First-principles data

Q: What does r2SCAN give for wurtzite Al<sub>0.83</sub>Sc<sub>0.17</sub>N with 12.5% Lu on the cation sublattice (stress-free, one quasi-random Al34Sc8Lu6N48 cell, lowest unconstrained path found for polarization reversal in 48 formula units) (remark: not checked against measurements)?
A: The switching barrier E<sub>b</sub> is 54.9 meV per formula unit.

Task: estimate the r2SCAN+rVV10 result for ZrO<sub>2</sub> in the polar orthorhombic Pca2_1 phase (stress-free, uniform polarization reversal through the tetragonal structure) (remark: not checked against measurements).
Answer: switching barrier E<sub>b</sub> 42.2 meV per formula unit

Q: What does r2SCAN give for polar orthorhombic (Pca21) HfO<sub>2</sub> with Ga on 18.8% of the cation sites and compensating vacancies on 4.69% of the O sites (stress-free, one quasi-random Hf26Ga6O61 cell, uniform polarization reversal with oxygen crossing the cation planes, through Pbcm) (remark: not checked against measurements)?
A: The switching barrier E<sub>b</sub> is 186.0 meV per formula unit, the energy of the switched state relative to the initial state, with the dopant sites unchanged is 4.3 meV per formula unit and the switched charge density along c divided by two (P<sub>s</sub>) is 84.8 μC cm⁻².

Q: What does r2SCAN+rVV10 give for polar orthorhombic (Pca21) ZrO2 with Ca on 3.12% of the cation sites and compensating vacancies on 1.56% of the O sites ((001) film at +3% biaxial strain, one quasi-random Zr31CaO63 cell, uniform polarization reversal with oxygen crossing the cation planes, through Pbcm) (remark: not checked against measurements)?
A: The switching barrier E<sub>b</sub> is 143.4 meV per formula unit, the energy of the switched state relative to the initial state, with the dopant sites unchanged is 0.0 meV per formula unit and the switched charge density along c divided by two (P<sub>s</sub>) is 71.4 μC cm⁻².

Q: What does HSE06 on r2SCAN+rVV10 geometries give for polar orthorhombic (Pca21) ZrO<sub>2</sub> with Al on 6.25% of the cation sites and compensating vacancies on 1.56% of the O sites ((001) film at 0% biaxial strain, one quasi-random Zr30Al2O63 cell, uniform polarization reversal with the polar and spacer layers swapping roles) (remark: not checked against measurements)?
A: The switching barrier E<sub>b</sub> is 21.0 meV per formula unit.

Task: estimate the LDA result for polar orthorhombic (Pca21) ZrO2 with Si on 6.25% of the cation sites ((111) film at +1% biaxial strain, one quasi-random Zr30Si2O64 cell, uniform polarization reversal through the tetragonal structure) (remark: not checked against measurements; the polar phase is strongly distorted).
Answer: switching barrier E<sub>b</sub> 21.5 meV per formula unit, energy of the switched state relative to the initial state, with the dopant sites unchanged 16.8 meV per formula unit and switched charge density along c divided by two (P<sub>s</sub>) 44.8 μC cm⁻²

Q: What does PBEsol give for Ti-alloyed polar Pca2₁ Hf<sub>0.5</sub>Zr<sub>0.5</sub>O<sub>2</sub> with Ti on 6.25% of cation sites ((111) film at 0% biaxial strain, one quasi-random Hf15Zr15Ti2O64 cell, uniform polarization reversal through the tetragonal structure) (remark: not checked against measurements)?
A: The switching barrier E<sub>b</sub> is 55.8 meV per formula unit, the energy of the switched state relative to the initial state, with the dopant sites unchanged is 2.1 meV per formula unit and the switched charge density along c divided by two (P<sub>s</sub>) is 54.4 μC cm⁻².

Q: What does PBEsol give for polar orthorhombic (Pca21) ZrO<sub>2</sub> with Sc on 6.25% of the cation sites and compensating vacancies on 1.56% of the O sites (stress-free, one quasi-random Zr30Sc2O63 cell, lowest unconstrained path found for polarization reversal in 32 formula units) (remark: not checked against measurements; its saddle is one of uniform reversal)?
A: The switching barrier E<sub>b</sub> is 27.7 meV per formula unit.

Q: What does r2SCAN+rVV10 give for polar orthorhombic (Pca21) ZrO2 with Nb on 3.12% of the cation sites and N on 1.56% of the anion sites (stress-free, one quasi-random Zr31NbO63N cell, uniform polarization reversal through the tetragonal structure) (remark: not checked against measurements)?
A: The switching barrier E<sub>b</sub> is 39.1 meV per formula unit, the energy of the switched state relative to the initial state, with the dopant sites unchanged is -0.2 meV per formula unit and the switched charge density along c divided by two (P<sub>s</sub>) is 53.4 μC cm⁻².

Q: What does HSE06 on r2SCAN+rVV10 geometries give for polar orthorhombic (Pca21) Hf<sub>0.5</sub>Zr<sub>0.5</sub>O<sub>2</sub> with Sc on 6.25% of the cation sites and compensating vacancies on 1.56% of the O sites ((001) film at -1% biaxial strain, one quasi-random Hf15Zr15Sc2O63 cell, lowest unconstrained path found for polarization reversal in 32 formula units) (remark: not checked against measurements; the path passes a structure below both polar states)?
A: The switching barrier E<sub>b</sub> is 32.8 meV per formula unit.

Task: estimate the r2SCAN result for Y–Sc co-doped polar o-phase ZrO<sub>2</sub> (Pca2_1) with Y on 6.25% and Sc on 6.25% of cation sites, compensated by vacancies on 3.12% of O sites (stress-free, one quasi-random Zr28Y2Sc2O62 cell, uniform polarization reversal with the polar and spacer layers swapping roles) (remark: not checked against measurements; a more distorted form of the stress-free polar phase is lower).
Answer: switching barrier E<sub>b</sub> 20.5 meV per formula unit, energy of the switched state relative to the initial state, with the dopant sites unchanged 16.4 meV per formula unit and switched charge density along c divided by two (P<sub>s</sub>) 40.2 μC cm⁻²

Task: estimate the r2SCAN result for Al–Ce co-doped polar o-phase ZrO<sub>2</sub> (Pca2_1) with Al on 6.25% and Ce on 3.12% of cation sites, compensated by vacancies on 1.56% of O sites (stress-free, one quasi-random Zr29Al2CeO63 cell, lowest unconstrained path found for polarization reversal in 32 formula units) (remark: not checked against measurements).
Answer: switching barrier E<sub>b</sub> 14.9 meV per formula unit

Q: What does PBEsol give for wurtzite AlN with Zn on 4.17% of the cation sites and Ta on 2.08% of the cation sites (stress-free, one quasi-random Al45Zn2TaN48 cell, uniform polarization reversal through the layered hexagonal structure) (remark: not checked against measurements)?
A: The switching barrier E<sub>b</sub> is 181.3 meV per formula unit, the energy of the switched state relative to the initial state, with the dopant sites unchanged is 1.5 meV per formula unit and the switched charge density along c divided by two (P<sub>s</sub>) is 132.3 μC cm⁻².

Task: estimate the r2SCAN result for wurtzite Al<sub>0.83</sub>Sc<sub>0.17</sub>N with 12.5% Y on the cation sublattice (stress-free, one quasi-random Al34Sc8Y6N48 cell, lowest unconstrained path found for polarization reversal in 48 formula units) (remark: not checked against measurements).
Answer: switching barrier E<sub>b</sub> 42.6 meV per formula unit

Task: estimate the r2SCAN+rVV10 result for Y–Ga co-doped polar o-phase Hf<sub>0.5</sub>Zr<sub>0.5</sub>O<sub>2</sub> (Pca2_1) with Y on 6.25% and Ga on 6.25% of cation sites, compensated by vacancies on 3.12% of O sites (stress-free, one quasi-random Hf14Zr14Y2Ga2O62 cell, lowest unconstrained path found for polarization reversal in 32 formula units) (remark: not checked against measurements).
Answer: switching barrier E<sub>b</sub> 44.4 meV per formula unit

Q: What does LDA give for Ge-alloyed polar Pca2₁ ZrO<sub>2</sub> with Ge on 6.25% of cation sites ((111) film at +1% biaxial strain, one quasi-random Zr30Ge2O64 cell, uniform polarization reversal through the tetragonal structure) (remark: not checked against measurements)?
A: The switching barrier E<sub>b</sub> is 22.8 meV per formula unit, the energy of the switched state relative to the initial state, with the dopant sites unchanged is 15.0 meV per formula unit and the switched charge density along c divided by two (P<sub>s</sub>) is 45.4 μC cm⁻².